First-principles data

r2SCAN gives orthorhombic PbCuO<sub>2</sub> (space group Imma) a largest altermagnetic band splitting of 0.22 eV, an average altermagnetic spin splitting of 0.041 eV and an altermagnetic (AM) stabilisation energy ΔE = min(E<sub>non</sub>-AM) − min(E<sub>AM</sub>) of 13.9 meV per magnetic atom.
r2SCAN gives FeMoO4F (space group C2/c) a largest altermagnetic band splitting of 0.33 eV, an average altermagnetic spin splitting of 0.070 eV and an altermagnetic (AM) stabilisation energy ΔE = min(E<sub>non</sub>-AM) − min(E<sub>AM</sub>) of 4.2 meV per magnetic atom.
r²SCAN+U gives monoclinic LiFeV<sub>2</sub>O<sub>7</sub> (space group Cc) a largest altermagnetic band splitting of 0.16 eV, an average altermagnetic spin splitting of 0.032 eV and an altermagnetic (AM) stabilisation energy ΔE = min(E<sub>non</sub>-AM) − min(E<sub>AM</sub>) of 0.4 meV per magnetic atom.
r2SCAN gives Co3O2F4 (space group P21) a largest altermagnetic band splitting of 0.27 eV, an average altermagnetic spin splitting of 0.028 eV and an altermagnetic (AM) stabilisation energy ΔE = min(E<sub>non</sub>-AM) − min(E<sub>AM</sub>) of 0.0 meV per magnetic atom.
r2SCAN predicts that rhombohedral Mo<sub>2</sub>(BO<sub>3</sub>)F<sub>3</sub> (space group R32) has a largest altermagnetic band splitting of 0.07 eV, an average altermagnetic spin splitting of 0.016 eV and an altermagnetic (AM) stabilisation energy ΔE = min(E<sub>non</sub>-AM) − min(E<sub>AM</sub>) of 10.0 meV per magnetic atom.
r2SCAN gives orthorhombic dibarium ferrite (space group Ama2) a largest altermagnetic band splitting of 0.14 eV, an average altermagnetic spin splitting of 0.021 eV and an altermagnetic (AM) stabilisation energy ΔE = min(E<sub>non</sub>-AM) − min(E<sub>AM</sub>) of 47.0 meV per magnetic atom.
r2SCAN predicts that tetragonal KCoO<sub>2</sub> (space group I-42d) has a largest altermagnetic band splitting of 0.04 eV and an altermagnetic (AM) stabilisation energy ΔE = min(E<sub>non</sub>-AM) − min(E<sub>AM</sub>) of 72.2 meV per magnetic atom.
r²SCAN+U predicts that tetragonal Fe<sub>2</sub>O(PO<sub>4</sub>) (space group I4<sub>1</sub>md) has a largest altermagnetic band splitting of 0.56 eV, an average altermagnetic spin splitting of 0.209 eV and an altermagnetic (AM) stabilisation energy ΔE = min(E<sub>non</sub>-AM) − min(E<sub>AM</sub>) of 24.1 meV per magnetic atom.
r²SCAN+U predicts that monoclinic molybdenum pentoxide (space group C2/c) has a largest altermagnetic band splitting of 0.85 eV and an average altermagnetic spin splitting of 0.279 eV.
r²SCAN+U gives monoclinic Ti<sub>2</sub>OsO<sub>6</sub> (space group P2<sub>1</sub>/c) a largest altermagnetic band splitting of 0.33 eV, an average altermagnetic spin splitting of 0.078 eV and an altermagnetic (AM) stabilisation energy ΔE = min(E<sub>non</sub>-AM) − min(E<sub>AM</sub>) of -0.3 meV per magnetic atom.
r²SCAN+U gives CuBeO2 (space group P-4m2) a largest altermagnetic band splitting of 0.90 eV, an average altermagnetic spin splitting of 0.395 eV and an altermagnetic (AM) stabilisation energy ΔE = min(E<sub>non</sub>-AM) − min(E<sub>AM</sub>) of 0.4 meV per magnetic atom.
r²SCAN+U gives orthorhombic Ni<sub>4</sub>RhTaO<sub>8</sub> (space group Immm) a largest altermagnetic band splitting of 0.22 eV, an average altermagnetic spin splitting of 0.033 eV and an altermagnetic (AM) stabilisation energy ΔE = min(E<sub>non</sub>-AM) − min(E<sub>AM</sub>) of 22.9 meV per magnetic atom.
r²SCAN+U gives orthorhombic copper oxysulfate (space group Fddd) a largest altermagnetic band splitting of 0.34 eV, an average altermagnetic spin splitting of 0.067 eV and an altermagnetic (AM) stabilisation energy ΔE = min(E<sub>non</sub>-AM) − min(E<sub>AM</sub>) of 3.9 meV per magnetic atom.
r²SCAN+U predicts that monoclinic SrFeVO<sub>5</sub> (space group C2/c) has a largest altermagnetic band splitting of 0.16 eV, an average altermagnetic spin splitting of 0.033 eV and an altermagnetic (AM) stabilisation energy ΔE = min(E<sub>non</sub>-AM) − min(E<sub>AM</sub>) of 1.5 meV per magnetic atom.
r²SCAN+U predicts that rhombohedral FeVO<sub>3</sub> (space group R3c) has a largest altermagnetic band splitting of 0.16 eV, an average altermagnetic spin splitting of 0.045 eV and an altermagnetic (AM) stabilisation energy ΔE = min(E<sub>non</sub>-AM) − min(E<sub>AM</sub>) of 21.5 meV per magnetic atom.
r²SCAN+U predicts that tetragonal Mn<sub>2</sub>O(SO<sub>4</sub>) (space group I4<sub>1</sub>/amd) has a largest altermagnetic band splitting of 0.33 eV, an average altermagnetic spin splitting of 0.061 eV and an altermagnetic (AM) stabilisation energy ΔE = min(E<sub>non</sub>-AM) − min(E<sub>AM</sub>) of 0.1 meV per magnetic atom.
r²SCAN+U predicts that Fe2VO5 (space group C2/c) has a largest altermagnetic band splitting of 0.45 eV, an average altermagnetic spin splitting of 0.166 eV and an altermagnetic (AM) stabilisation energy ΔE = min(E<sub>non</sub>-AM) − min(E<sub>AM</sub>) of 19.5 meV per magnetic atom.
r2SCAN predicts that tetragonal FeRuO<sub>4</sub> (space group I4<sub>1</sub>md) has a largest altermagnetic band splitting of 0.67 eV, an average altermagnetic spin splitting of 0.130 eV and an altermagnetic (AM) stabilisation energy ΔE = min(E<sub>non</sub>-AM) − min(E<sub>AM</sub>) of 46.8 meV per magnetic atom.
r²SCAN+U predicts that Mo2O3 (space group P6322) has a largest altermagnetic band splitting of 0.30 eV, an average altermagnetic spin splitting of 0.030 eV and an altermagnetic (AM) stabilisation energy ΔE = min(E<sub>non</sub>-AM) − min(E<sub>AM</sub>) of 39.9 meV per magnetic atom.
r2SCAN predicts that R-manganese dioxide has a largest altermagnetic band splitting of 0.22 eV, an average altermagnetic spin splitting of 0.021 eV and an altermagnetic (AM) stabilisation energy ΔE = min(E<sub>non</sub>-AM) − min(E<sub>AM</sub>) of 0.9 meV per magnetic atom.
r²SCAN+U+rVV10 predicts that orthorhombic cupric oxide (space group Pbcm) has a largest altermagnetic band splitting of 0.11 eV, an average altermagnetic spin splitting of 0.015 eV and an altermagnetic (AM) stabilisation energy ΔE = min(E<sub>non</sub>-AM) − min(E<sub>AM</sub>) of 5.6 meV per magnetic atom.
r²SCAN+U predicts that orthorhombic BiFe<sub>2</sub>AsO<sub>6</sub> (space group Cmc2<sub>1</sub>) has a largest altermagnetic band splitting of 0.25 eV, an average altermagnetic spin splitting of 0.071 eV and an altermagnetic (AM) stabilisation energy ΔE = min(E<sub>non</sub>-AM) − min(E<sub>AM</sub>) of 0.7 meV per magnetic atom.